1. aqueous [Co(C3H4N2)(H2O)5]³⁺, octahedral, singlet, ligand bound by 1 ring N, protonated at ring N; ligand, in any protonation state: imidazole: ωB97M-V/SMD//B3LYP-D4 with no outer waters (remark: a species may have a lower form) Co–N(ring) Wiberg bond index 0.51, lowest Wiberg index between cobalt and an aqua ligand 0.28, largest Co–water Wiberg bond order 0.36